B-decorated Σ3 (111)[1-10] STGB of BCC Mo, 1.45 solute atoms/nm² | RPBE (remark: the same calculation in r2SCAN missed its lab check) | segregation energy at the most stable site, relative to the most stable site in bulk Mo (negative = bound): -2.51 eV